[r2SCAN meta-GGA] Cs₂KInBr₄ (P2/m), 4.5 GPa (remark: without LO-TO splitting): highest-frequency Γ mode without LO–TO splitting = 173 1/cm
[HSE06 hybrid DFT] K₆O₂S (P3̄1m) (remark: without LO-TO splitting): highest-frequency Γ mode without LO–TO splitting = 298 1/cm
[HSE06 hybrid DFT] Cs₂K₂Cd₄AsP₃ (Cm), 2 GPa (remark: without LO-TO splitting): highest-frequency Γ mode without LO–TO splitting = 315 1/cm
[B3LYP+SOC] BePbZn₂S₄ (I4̄2m), keeping the BeHgZn₂S₄ lattice (remark: without LO-TO splitting): highest-frequency Γ mode without LO–TO splitting = 530 1/cm